Simulation summary

Within PBEsol, CrTi2N3 in Immm is found to have a formation energy of -1.46 eV/atom.
tetragonal BaCuFeO3 in P4/nmm was studied in r2SCAN+U, where its largest atomic moment equals 3.72 μB, its magnetisation equals 0.00 T and its lead of parallel spins over the best other order equals -144 meV per magnetic atom.